Computed values

Formula, Case, Functional, Remark, Result
cyclo[C(CHCH2)CHCHCHCH]* + * → cyclo[C(CHCH)CHCHCHCH]* + H* over Rh(100), -, rev-vdW-DF2, not checked against measurements, ΔE_rxn (species adsorbed separately) 0.02 eV
AlH(CH3)2(ads) → Al(CH3)2(ads) + H(ads) on Me-amd-precovered (3.0 nm⁻²) Al/Ni-terminated NiAl(110), "1.64 nm² cell, Me-amd: N,N'-dimethylacetamidinate", rev-vdW-DF2, this method puts whole depositions too far uphill, ΔE_rxn (species adsorbed separately) -0.62 eV
dissociation of adsorbed N2O into adsorbed N2 and O on the Ir(111) surface precovered with 1.9 MeCp ligands per nm², 1.61 nm² cell, r²SCAN+rVV10//rev-vdW-DF2, not checked against measurements, ΔE_rxn (species adsorbed separately) -2.18 eV
low-density amorphous SiO2 network, "reaction Si-O + H2 → Si-H + H-O of one molecule with one Si-O bond, at one 1.64 Å bond picked for a low product, with the attacked Si bonded to 4 O, and the leaving O to 2 Si at an angle of 134° to the bond", rev-vdW-DF2 on r²SCAN+rVV10 geometries, the same calculation in r2SCAN+rVV10 missed its lab check on reaction energies; the glass is a bond-switching model, "energy of reaction from the separated gas molecule and glass, negative when energetically favored 0.55 eV"